Computed values

[GGA-PBEsol] tetragonal Al2 Au7 Cu1 (#139), neutral Cu antisite on the Al site, supercell of 30 atoms: DOS within ~0.4 eV of E_F = 0.323 states/eV per atom
[WC] BaZnTiSe4, (100) film, about 12 Å thick (on the ordered crystal's own axes): E_vac − E_CBM = 4.13 eV
[r²SCAN] monoclinic Mo1 Ru5 Ta1 W1 (#8): aggregate compressional wave velocity V_P = 5.709 km s⁻¹, transverse wave speed c_T in a polycrystalline solid = 2.891 km s⁻¹, Debye temperature derived from elastic moduli = 394.6 K
[r2SCAN+rVV10] Zn13Fe2S6Se9 (P1), far pair (remark: doubtful: the reference from which the result counts may be unsound): defect pairing energy (negative when pairing is favourable) = -0.018 eV
[r²SCAN] monoclinic Cu2 Ge1 O4 (#15), Au replacing Cu, 1 of 8 replaced (remark: doubtful: the moment doesn't fit the electron count, so bands are partly filled on this k-mesh): net spin magnetization integrated over the cell = 1.84 μB, largest on-site spin moment = 0.680 μB
[TM] monoclinic ordered In0.625Ga0.375As (#6), P replacing As (site 4 of 8), 1 of 16 replaced: calculated HOMO-LUMO gap = 0.137 eV
[mBJ] rhombohedral Cr1 Fr1 Se2 (#160), P replacing Se (site 1 of 2), 1 of 14 replaced: net spin magnetization integrated over the cell = 20 μB, largest on-site spin moment = 2.901 μB
[RPA@r2SCAN] tetragonal Ag2 Li1 O4 P1 (#82): ΔH_f = -1.67 eV per atom
[DFT-LDA] alpha-FeMoO4 (#12), Co replacing Fe (site 1 of 2), 1 of 4 replaced: DOS within ~0.4 eV of E_F = 0.406 states/eV per atom, spin polarisation near the Fermi level = -98.49 %, net spin magnetization integrated over the cell = 15 μB, largest on-site spin moment = 3.569 μB
[r2SCAN+rVV10] Sr2MgIr3Sb4 (C222), Pd substituting for Ir (4-fold site), 1 in 9: DOS within ~0.4 eV of E_F = 0.433 states/eV per atom
[HSE] tetragonal Co2 Si2 Zr1 (#139), Cd replacing Co, 10% Cd substitution: DOS within ~0.4 eV of E_F = 0.349 states/eV per atom
[r²SCAN] tetragonal Ge1 Hf2 (101) surface (#140), film 10.2 angstroms in thickness: surface formation energy = 2.14 J/m²
[r²SCAN] trigonal Hf1 V8 W3 (#156), neutral Hf antisite on the vanadium site (site 1 of 4), supercell of 36 atoms: DOS within ~0.4 eV of E_F = 0.670 states/eV per atom
[r²SCAN] trigonal Eu1 Mg2 Sb2 (#164), neutral Mg antisite on the Eu site, supercell of 30 atoms (remark: doubtful): DOS within ~0.4 eV of E_F = 1.142 states/eV per atom
[sX-LDA] NaCl-type LiI (110) surface, film 10.5 angstroms in thickness: calculated direct gap E_g,dir = 4.019 eV [measured: bulk LiI (NaCl structure, Fm-3m): band gap 6.1 eV]
[HSE06+D3] monoclinic Bi1 S3 Sb1 (#12): calculated direct gap E_g,dir = 1.686 eV
[HSE] tetragonal Cr1 Fe1 Nb1 Ta1 (110) surface (#99), film 8.6 angstroms in thickness (remark: doubtful: it includes the strain energy of another functional's geometry): surface formation energy = 2.24 J/m²
[DFT-LDA] monoclinic Ga4 In8 P7 Sb5 (#5) (remark: doubtful: it includes the strain energy of another functional's geometry): energy of mixing ΔE_mix (reference states: In2GaP3 and In2GaSb3, both in space group P-4m2) = 44.05 meV per atom
[r²SCAN] tetragonal Cu1 In4 Mg1 (#140), Ag replacing Cu, 1 of 4 replaced (remark: doubtful): DOS within ~0.4 eV of E_F = 0.283 states/eV per atom
[MACE-MPA-0 (machine-learned potential)] trigonal Ca6 O1 Sn2 (10-11) surface (#164), film 12.3 angstroms in thickness: surface formation energy = 0.62 J/m²
[PBEsol+D3(BJ)] rhombohedral ordered Cd0.5Hg0.5S (10-10) surface (#166), film 4.7 angstroms in thickness (remark: doubtful: it includes the strain energy of another functional's geometry): surface formation energy = 0.71 J/m²
[r2SCAN+D3(BJ)] PtV2Te6, neutral Pt-on-V antisite in a sheet, 27-atom cell, from the pure elements: defect formation energy = 0.12 eV
[HSE] Au2Sn (I4/mmm): calculated E_g = 0.00 eV
[PBEsol+DMFT] MnSnIn4S8 (R3m), neutral S interstitial, 28-atom cell (remark: not the ground state): maximum long-time d-shell magnetic moment in the paramagnetic phase = 2.534 μB, maximum equal-time d-shell moment = 2.882 μB